DFT results

When tetragonal Y5Au4In (P4/mmm) is calculated with r2SCAN, the shear modulus is 32.8 GPa, the Young's modulus is 87.1 GPa, the Poisson ratio is 0.33, the density is 9.41 g/cm³, the hydrostatic bulk modulus is 85.3 GPa and the universal anisotropy index is 0.16.
We ran r2SCAN on ScMgPtZn (F-43m) and found that its shear modulus is 44.5 GPa, its Young's modulus is 117 GPa, its Poisson ratio is 0.32, its density is 8.08 g/cm³, its hydrostatic bulk modulus is 106 GPa and its universal anisotropy index is 1.6.
We ran r2SCAN+rVV10 on triclinic C26H22Cu3N8O10 (P-1) and found that its shear modulus is 6.9 GPa, its Young's modulus is 19.2 GPa, its Poisson ratio is 0.39, its density is 2.00 g/cm³, its hydrostatic bulk modulus is 21.6 GPa and its universal anisotropy index is 5.5.
When Ba2Ag4SbAs3 (P-4m2) is calculated with r2SCAN, the shear modulus is 22.3 GPa, the Young's modulus is 59.8 GPa, the Poisson ratio is 0.34, the density is 7.18 g/cm³, the hydrostatic bulk modulus is 62.5 GPa and the universal anisotropy index is 0.11.
When orthorhombic KAuO2 (Cmcm) is calculated with r2SCAN, the shear modulus is 16.8 GPa, the Young's modulus is 43.6 GPa, the Poisson ratio is 0.30, the density is 5.84 g/cm³, the hydrostatic bulk modulus is 19.7 GPa and the universal anisotropy index is 7.7. Experimentally, KAuO2 (Pmmm) has a density of 7.06 g/cm³ (X-ray powder diffraction).
When SrCrMnP2 (I-4m2) is calculated with r2SCAN, the shear modulus is 35.5 GPa, the Young's modulus is 88.7 GPa, the Poisson ratio is 0.25, the density is 4.42 g/cm³, the hydrostatic bulk modulus is 57.8 GPa and the universal anisotropy index is 0.65.
We ran r2SCAN on monoclinic Sr2Mg3H10 (C2/m) and found that its shear modulus is 30.1 GPa, its Young's modulus is 73.7 GPa, its Poisson ratio is 0.23, its density is 2.50 g/cm³, its hydrostatic bulk modulus is 44.5 GPa and its universal anisotropy index is 0.38.
When tetragonal WPt6Cu (P4/mmm) is calculated with r2SCAN, the shear modulus is 108 GPa, the Young's modulus is 287 GPa, the Poisson ratio is 0.32, the density is 19.8 g/cm³, the hydrostatic bulk modulus is 272 GPa and the universal anisotropy index is 0.55.
We ran r2SCAN on UTl3 (Pm-3m) and found that its shear modulus is 27.5 GPa, its Young's modulus is 71.2 GPa, its Poisson ratio is 0.29, its density is 13.1 g/cm³, its hydrostatic bulk modulus is 57.4 GPa and its universal anisotropy index is 0.19.
When TiP-type ZrAs is calculated with r2SCAN, the shear modulus is 71.1 GPa, the Young's modulus is 180 GPa, the Poisson ratio is 0.26, the density is 6.73 g/cm³, the hydrostatic bulk modulus is 126 GPa and the universal anisotropy index is 0.81.
We ran r2SCAN on monoclinic BaAl2GeO6 (C2/c) and found that its shear modulus is 30.3 GPa, its Young's modulus is 75.9 GPa, its Poisson ratio is 0.25, its density is 4.25 g/cm³, its hydrostatic bulk modulus is 25.7 GPa and its universal anisotropy index is 6.9.
We ran r2SCAN on tetragonal Zn3GaAl12 (P4/mmm) and found that its shear modulus is 34.6 GPa, its Young's modulus is 91.7 GPa, its Poisson ratio is 0.33, its density is 3.88 g/cm³, its hydrostatic bulk modulus is 87.9 GPa and its universal anisotropy index is 0.00.
We ran r2SCAN on LaPdGa6 (P4/mmm) and found that its shear modulus is 29.8 GPa, its Young's modulus is 80.2 GPa, its Poisson ratio is 0.35, its density is 7.25 g/cm³, its hydrostatic bulk modulus is 86.6 GPa and its universal anisotropy index is 0.19.
When Cs2SiSe4 (C2/m) is calculated with r2SCAN+rVV10, the shear modulus is 8.3 GPa, the Young's modulus is 21.3 GPa, the Poisson ratio is 0.29, the density is 4.14 g/cm³, the hydrostatic bulk modulus is 16.5 GPa and the universal anisotropy index is 1.0.
We ran r2SCAN on hexagonal TmZnAl (P63/mmc) and found that its shear modulus is 60.9 GPa, its Young's modulus is 146 GPa, its Poisson ratio is 0.20, its density is 7.34 g/cm³, its hydrostatic bulk modulus is 77.3 GPa and its universal anisotropy index is 0.55.
We ran r2SCAN on ScHf2Co4Si4 (Immm) and found that its shear modulus is 116 GPa, its Young's modulus is 286 GPa, its Poisson ratio is 0.23, its density is 8.19 g/cm³, its hydrostatic bulk modulus is 176 GPa and its universal anisotropy index is 0.14.
We ran r2SCAN on hexagonal MnPdCu6 (P-6m2) and found that its shear modulus is 45.0 GPa, its Young's modulus is 123 GPa, its Poisson ratio is 0.37, its density is 9.10 g/cm³, its hydrostatic bulk modulus is 153 GPa and its universal anisotropy index is 0.51.
We ran r2SCAN on orthorhombic La3Au9In2 (Immm) and found that its shear modulus is 16.3 GPa, its Young's modulus is 46.4 GPa, its Poisson ratio is 0.42, its density is 12.8 g/cm³, its hydrostatic bulk modulus is 98.7 GPa and its universal anisotropy index is 2.2.
We ran r2SCAN on monoclinic Ti4Ta2C5 (C2/m) and found that its shear modulus is 170 GPa, its Young's modulus is 410 GPa, its Poisson ratio is 0.20, its density is 8.09 g/cm³, its hydrostatic bulk modulus is 230 GPa and its universal anisotropy index is 0.08.
We ran r2SCAN on tetragonal SrNiRhSb2 (P4/nmm) and found that its shear modulus is 38.7 GPa, its Young's modulus is 102 GPa, its Poisson ratio is 0.31, its density is 7.72 g/cm³, its hydrostatic bulk modulus is 91.1 GPa and its universal anisotropy index is 0.08.
When monoclinic Ca2YVO6 (P21/c) is calculated with r2SCAN, the shear modulus is 79.1 GPa, the Young's modulus is 203 GPa, the Poisson ratio is 0.28, the density is 4.28 g/cm³, the hydrostatic bulk modulus is 157 GPa and the universal anisotropy index is 0.33.
When tetragonal MnFe3Ir12 (P4/mmm) is calculated with r2SCAN, the shear modulus is 166 GPa, the Young's modulus is 421 GPa, the Poisson ratio is 0.27, the density is 19 g/cm³, the hydrostatic bulk modulus is 301 GPa and the universal anisotropy index is 0.54.
When Cr2Rh3Zn (Pmmm) is calculated with r2SCAN, the shear modulus is 83.9 GPa, the Young's modulus is 219 GPa, the Poisson ratio is 0.31, the density is 9.79 g/cm³, the hydrostatic bulk modulus is 190 GPa and the universal anisotropy index is 2.0.
When orthorhombic Ba6PdAg5 (Cmmm) is calculated with r2SCAN, the shear modulus is 11.8 GPa, the Young's modulus is 31.1 GPa, the Poisson ratio is 0.31, the density is 6.18 g/cm³, the hydrostatic bulk modulus is 27.6 GPa and the universal anisotropy index is 0.03.
We ran r2SCAN on SrAu6In4 (P-6) and found that its shear modulus is 17.0 GPa, its Young's modulus is 47.3 GPa, its Poisson ratio is 0.39, its density is 11.8 g/cm³, its hydrostatic bulk modulus is 70.9 GPa and its universal anisotropy index is 0.62.
We ran r2SCAN on Sc3Pd2PtGa3 (P-62m) and found that its shear modulus is 38.7 GPa, its Young's modulus is 105 GPa, its Poisson ratio is 0.36, its density is 8.05 g/cm³, its hydrostatic bulk modulus is 119 GPa and its universal anisotropy index is 0.87.
When orthorhombic BaCu2Ge2O7 (Pnma) is calculated with r2SCAN, the shear modulus is 38.1 GPa, the Young's modulus is 99.1 GPa, the Poisson ratio is 0.30, the density is 5.20 g/cm³, the hydrostatic bulk modulus is 79.8 GPa and the universal anisotropy index is 0.60.
We ran r2SCAN on orthorhombic LaMg4Ir (Pmma) and found that its shear modulus is 25.9 GPa, its Young's modulus is 66.5 GPa, its Poisson ratio is 0.28, its density is 5.08 g/cm³, its hydrostatic bulk modulus is 50.7 GPa and its universal anisotropy index is 1.8.
When tetragonal Y3AsP2 (I4/mmm) is calculated with r2SCAN, the shear modulus is 61.8 GPa, the Young's modulus is 150 GPa, the Poisson ratio is 0.21, the density is 4.75 g/cm³, the hydrostatic bulk modulus is 86.9 GPa and the universal anisotropy index is 0.37.
We ran r2SCAN on Pt5AgP (P4/mmm) and found that its shear modulus is 57.0 GPa, its Young's modulus is 158 GPa, its Poisson ratio is 0.38, its density is 17 g/cm³, its hydrostatic bulk modulus is 221 GPa and its universal anisotropy index is 1.2.
We ran r2SCAN on Ba3Nb4O12 (Im-3m) and found that its shear modulus is 114 GPa, its Young's modulus is 286 GPa, its Poisson ratio is 0.25, its density is 6.09 g/cm³, its hydrostatic bulk modulus is 192 GPa and its universal anisotropy index is 0.14.
We ran r2SCAN+rVV10 on monoclinic Tl2AgVS4 (C2/c) and found that its shear modulus is 7.1 GPa, its Young's modulus is 19.5 GPa, its Poisson ratio is 0.37, its density is 5.74 g/cm³, its hydrostatic bulk modulus is 24.3 GPa and its universal anisotropy index is 3.9.